Pd4In3Ge (Im-3m) was studied in the RPA on formation and cohesion (on r2SCAN's orbitals), where its RPA atomization energy per atom equals 3.68 eV/atom. Within the RPA on formation and cohesion (on r2SCAN's orbitals), Sc2ZrNi3Si3 (P-6m2) is found to have a RPA atomization energy per atom of 5.24 eV/atom. o-B6S was studied in the RPA on formation and cohesion (on r2SCAN's orbitals), where its RPA atomization energy per atom equals 5.51 eV/atom and its energy of formation from the elements within the RPA equals -0.32 eV/atom. Within the RPA on formation and cohesion (on r2SCAN's orbitals), half-Heusler ZrNiSn (F-43m) is found to have a RPA atomization energy per atom of 5.28 eV/atom. Within the RPA on formation and cohesion (on r2SCAN's orbitals), Sc2Ir5AlB2 (Pmmm, no. 47) is found to have a RPA atomization energy per atom of 6.50 eV/atom and an energy of formation from the elements within the RPA of -0.64 eV/atom. Y2SnBi (Cmcm) was studied in the RPA on formation and cohesion (on r2SCAN's orbitals), where its RPA atomization energy per atom equals 4.57 eV/atom. Zr2(CN2)N2 (P-3m1, no. 164) was studied in the RPA on formation and cohesion (on r2SCAN's orbitals), where its RPA atomization energy per atom equals 6.54 eV/atom. phosphonium bromide (PH4Br) (P4/nmm, no. 129) was studied in the RPA on formation and cohesion (on r2SCAN's orbitals), where its RPA atomization energy per atom equals 2.51 eV/atom and its energy of formation from the elements within the RPA equals -0.21 eV/atom. Experimentally, PH4Br (P4/nmm) has a formation enthalpy of -128 kJ/mol, or -0.221 eV/atom. Si3B22C4 (Cm, no. 8) was studied in the RPA on formation and cohesion (on r2SCAN's orbitals), where its RPA atomization energy per atom equals 5.72 eV/atom and its energy of formation from the elements within the RPA equals -0.03 eV/atom. stishovite (silicon dioxide) (P42/mnm, no. 136) was studied in the RPA on formation and cohesion (on r2SCAN's orbitals), where its RPA atomization energy per atom equals 6.07 eV/atom and its energy of formation from the elements within the RPA equals -2.95 eV/atom. Measurements on it find a cohesive energy of 1809.7 kJ/mol (stishovite, 298 K, enthalpy of atomisation from thermochemical data) and a formation enthalpy of -874.4 kJ/mol (stishovite, 298 K). Within the RPA on formation and cohesion (on r2SCAN's orbitals), Zn2TeS (Cm) is found to have a RPA atomization energy per atom of 2.56 eV/atom and an energy of formation from the elements within the RPA of -0.77 eV/atom. Within the RPA on formation and cohesion (on r2SCAN's orbitals), PdSnF6 (R-3) is found to have a RPA atomization energy per atom of 3.51 eV/atom. Nb5Sn3 (I4/mcm, no. 140) was studied in the RPA on formation and cohesion (on r2SCAN's orbitals), where its RPA atomization energy per atom equals 5.86 eV/atom. Within the RPA on formation and cohesion (on r2SCAN's orbitals), TiCr2 (Fd-3m) is found to have a RPA atomization energy per atom of 4.05 eV/atom. Nb3Ru5B2 (P4/mbm, no. 127) was studied in the RPA on formation and cohesion (on r2SCAN's orbitals), where its RPA atomization energy per atom equals 6.98 eV/atom and its energy of formation from the elements within the RPA equals -0.49 eV/atom. Ni2ZrGe (P63/mmc, no. 194) was studied in the RPA on formation and cohesion (on r2SCAN's orbitals), where its RPA atomization energy per atom equals 5.20 eV/atom.